Calculated properties

single Cu adatom on a (1×1) Zn bilayer on Cu(100) | PBEsol (remark: the same calculation in r2SCAN+rVV10 missed its lab check on metal adatoms; the adatom is metastable, as it's lower once it enters or rearranges the surface; the adatom is partly embedded, or the surface buckles under it; the added element's arrangement is assumed) | adatom adsorption energy E_ads (gas-phase atom as zero, negative if bound) -3.485 eV
GaN, complex formed by substitutional Mn on the Ga site and substitutional Sn on the Ga site, total spin moment of 4 μB in the +1 charge state and 5 μB in the 0 charge state | r2SCAN + one-dimensional multiphonon theory with HSE06 coupling (remark: from an extrapolated curve; such values missed their lab check badly, and real capture can be far faster) | direct multiphonon hole capture cross-section at room temperature, charge state 0 1.6e-16 cm²
Ta (Im-3m), zirconium replacing tantalum at the 71-degree mixed (1/2)⟨111⟩ dislocation, dislocation with b = 1/2⟨111⟩ lying along ⟨111⟩ in the (110) slip plane, defect–image distance 8.5 Å along the line | RPBE on PBEsol geometries (remark: the same calculation in r2SCAN missed its lab check) | dislocation binding energy E_b (E_b > 0 means attraction) 0.52 eV
near-interface C_Si defect in SiO2/4H-SiC(1-100), 0.3 Å into 4H-SiC from interface 2, site bonded to 3 C + 1 O | HSE06 (remark: one site in one model; this method missed its lab check) | effective correlation energy U (negative for negative-U behavior), charge state 0 3.41 eV | effective correlation energy U (negative for negative-U behavior), charge state -1 -0.11 eV
Ni48Al12O40 in amorphous form, melt-quenched, ferromagnetic initial moments | LDA on PBEsol geometries (remark: its elements have begun to separate, so it may depend on the cell's size; a learned potential made the glass) | mean site moment size 0.21 μB | maximum local moment size 0.99 μB
Hf0.75Zr0.25O2 in the tetragonal P42/nmc phase with 3.12% germanium substitution on the cation sublattice, stress-free, Hf23Zr8GeO64 SQS supercell, one configuration | LDA (remark: the same calculation in r2SCAN+rVV10 missed its lab check) | relative energy (polar Pca2_1 phase = 0) 22.4 meV per formula unit
c-BAs, substitutional Bi on the B site, total spin moment of 1 μB in the +1 charge state and 0 μB in the 0 charge state | HSE06 (remark: such barriers missed their lab check, and real ones can be far lower) | classical hole-capture energy barrier from the crossing of the configuration-coordinate curves, initial charge 0 1.42 eV
cation-deficient wurtzite ZnO with 2.08% of cation sites vacant to compensate Ce on 2.08% of cation sites, zero external stress, single Zn46CeO48 SQS cell, concerted ferroelectric switching via layered hexagonal geometry | r2SCAN (remark: not checked against measurements) | energy barrier to polarisation reversal, ΔE_b 117.7 meV per formula unit | reaction energy of polarization switching, E_final − E_initial, without dopant rearrangement -0.1 meV per formula unit | switched charge density along c divided by two (P_s) 88.0 μC/cm2
gas-phase dissociative electron attachment e⁻ + Sc(OEt)3 → Sc(OEt)2 + OEt⁻ | B2GP-PLYP-D3(BJ)//ωB97X-D3(BJ) (remark: not checked against measurements) | minimum energy thermochemically required for the reaction at 0 K 3.32 eV
the gas-phase oxidative addition CuI + CH3OH → CuH(CH3O)I | ωB97M-V//ωB97X-D3(BJ) (remark: this method missed its lab check on transition metals' reaction enthalpies; a species has a lower, rearranged form; a species is a high-lying triplet, not what would really form) | enthalpy change of the reaction at 298 K 236.7 kJ mol⁻¹ | reaction Gibbs energy Δ_rG at 100 °C and 1 bar 275.1 kJ mol⁻¹ | reaction Gibbs energy Δ_rG at 200 °C and 1 bar 286.0 kJ mol⁻¹ | reaction Gibbs energy Δ_rG at 300 °C and 1 bar 296.6 kJ mol⁻¹ | reaction Gibbs energy Δ_rG at 400 °C and 1 bar 307.1 kJ mol⁻¹
gas-phase protolysis MoCp2Cl2 + HI → MoCpCl2I + CpH | ωB97X-D3(BJ) | entropy of the transition state of step 2 in the 2-step triplet path relative to the isolated reactants at 298 K and 1 bar -140.3 J/(mol K) | zero-point part of the transition-state enthalpy, triplet route, step 2 of 2, relative to infinitely separated reactants 10.5 kJ mol⁻¹
YF3(010) with a single YF3 unit added, reaction Y(acac)* + F* + Sn(acac)2(g) → Y(acac)2* + SnF(acac)(g) at the added Y atom (originally bonded to 6 F), periodic surface cell, 1.66 nm² in area | ωB97M-V//r2SCAN+rVV10 (remark: not checked against measurements) | reaction energy ΔE for taking up the ligand -0.26 eV